Calculated properties

[r2SCAN+rVV10 shifted to the HSE06 gap] Cs₂LaInBr₆ in P2₁/c, No. 14: lowest photon energy with direct absorption coefficient α_dir ≥ 1 μm⁻¹ = 3.82 eV, computed onset energy in excess of the band gap Eg = 0.12 eV, lowest photon energy with direct absorption coefficient α_dir ≥ 10 μm⁻¹ = 3.91 eV, direct optical absorption coefficient α at λ = 589 nm = 0.00 per μm, ideal PCE at 0.5 μm absorber thickness (direct transitions only) = 0.2 %
[r2SCAN shifted to the HSE06 gap + spin-orbit coupling] CsBiMo2O8 in P-3: lowest photon energy with direct absorption coefficient α_dir ≥ 1 μm⁻¹ = 4.22 eV, computed onset energy in excess of the band gap Eg = 0.01 eV, lowest photon energy with direct absorption coefficient α_dir ≥ 10 μm⁻¹ = 4.23 eV, direct optical absorption coefficient α at λ = 589 nm = 0.00 per μm, ideal PCE at 0.5 μm absorber thickness (direct transitions only) = 0.0 %
[r2SCAN+U shifted to the HSE06 gap] CoFe(PO₄)F in Cc, No. 9: lowest photon energy with direct absorption coefficient α_dir ≥ 1 μm⁻¹ = 4.17 eV, computed onset energy in excess of the band gap Eg = 0.60 eV, lowest photon energy with direct absorption coefficient α_dir ≥ 10 μm⁻¹ = 6.51 eV, direct optical absorption coefficient α at λ = 589 nm = 0.00 per μm, ideal PCE at 0.5 μm absorber thickness (direct transitions only) = 0.2 %
[r2SCAN+U shifted to the HSE06 gap] Ca₃NiTiO₆ in R3̄c, No. 167: lowest photon energy with direct absorption coefficient α_dir ≥ 1 μm⁻¹ = 4.61 eV, computed onset energy in excess of the band gap Eg = 0.04 eV, lowest photon energy with direct absorption coefficient α_dir ≥ 10 μm⁻¹ = 4.72 eV, direct optical absorption coefficient α at λ = 589 nm = 0.00 per μm, ideal PCE at 0.5 μm absorber thickness (direct transitions only) = 0.0 %
[r2SCAN shifted to the HSE06 gap] Sm₂O₂(CO₃) in Cmcm, No. 63 (remark: 4f levels left out): lowest photon energy with direct absorption coefficient α_dir ≥ 1 μm⁻¹ = 6.16 eV, computed onset energy in excess of the band gap Eg = 0.45 eV, lowest photon energy with direct absorption coefficient α_dir ≥ 10 μm⁻¹ = 6.97 eV, direct optical absorption coefficient α at λ = 589 nm = 0.00 per μm, ideal PCE at 0.5 μm absorber thickness (direct transitions only) = 0.0 %
[r2SCAN+U shifted to the HSE06 gap] Ba₄FeTaO₈ in Cmmm, No. 65: lowest photon energy with direct absorption coefficient α_dir ≥ 1 μm⁻¹ = 3.70 eV, computed onset energy in excess of the band gap Eg = 0.52 eV, lowest photon energy with direct absorption coefficient α_dir ≥ 10 μm⁻¹ = 4.14 eV, direct optical absorption coefficient α at λ = 589 nm = 0.00 per μm, ideal PCE at 0.5 μm absorber thickness (direct transitions only) = 0.5 %
[r2SCAN+U+rVV10 shifted to the HSE06 gap] Ca₅MnBr₁₂ in C2/m, No. 12: lowest photon energy with direct absorption coefficient α_dir ≥ 1 μm⁻¹ = 5.57 eV, computed onset energy in excess of the band gap Eg = 0.44 eV, lowest photon energy with direct absorption coefficient α_dir ≥ 10 μm⁻¹ = 6.02 eV, direct optical absorption coefficient α at λ = 589 nm = 0.00 per μm, ideal PCE at 0.5 μm absorber thickness (direct transitions only) = 0.0 %
[r2SCAN shifted to the HSE06 gap] tetragonal KN₃: lowest photon energy with direct absorption coefficient α_dir ≥ 1 μm⁻¹ = 5.88 eV, computed onset energy in excess of the band gap Eg = 0.35 eV, lowest photon energy with direct absorption coefficient α_dir ≥ 10 μm⁻¹ = 6.03 eV, direct optical absorption coefficient α at λ = 589 nm = 0.00 per μm, ideal PCE at 0.5 μm absorber thickness (direct transitions only) = 0.0 %